Simulation summary

According to ωB97X-D3(BJ), the metathesis reaction Mo(CH3)Cl4 + Al(CH3)3 → Mo(CH3)2Cl3 + Al(CH3)2Cl in the gas phase has a reacting Mo-Cl bond length in reactant 1 of 2.24 Å, a Mayer bond index for the Mo-Cl bond that reacts in the first reactant of 1.11, a q_Hirshfeld(Mo) in the first reactant of 0.66 e, an Al–C bond length (reacting bond, second reactant) of 1.96 Å, an Al-C Mayer BO (reacting bond, reactant 2) of 1.05 and a Hirshfeld charge on Al in the second reactant of 0.59 e.

At the ωB97X-D3(BJ) level, the protonolysis reaction MoCl3F2(g) + HF(g) → MoCl2F3(g) + HCl(g) shows a reacting Mo-Cl bond length in reactant 1 of 2.21 Å, a Mayer bond index for the Mo-Cl bond that reacts in the first reactant of 1.21, a q_Hirshfeld(Mo) in the first reactant of 0.84 e, a H–F bond length (reacting bond, second reactant) of 0.93 Å and a H-F Mayer BO (reacting bond, reactant 2) of 0.97.

According to ωB97X-D3(BJ), the transition state of the gas-phase abstraction reaction between MoOCl3 and SiCl3 to give MoOCl2 and SiCl4 (on the triplet surface) has a r_Mo–Cl (breaking bond) of 2.33 Å, a Mayer bond order of the breaking Mo–Cl bond of 0.79, a bond-forming Si···Cl distance of 2.61 Å and a Mayer bond order of the forming Si-Cl bond of 0.38.

At the ωB97X-D3(BJ) level, the transition state of the gas-phase abstraction reaction between MoCl4 and SiCl3 to give MoCl3 and SiCl4 (2S+1 = 4) shows a r_Mo–Cl (breaking bond) of 2.35 Å, a Mayer bond order of the breaking Mo–Cl bond of 0.73, a bond-forming Si···Cl distance of 2.34 Å and a Mayer bond order of the forming Si-Cl bond of 0.61.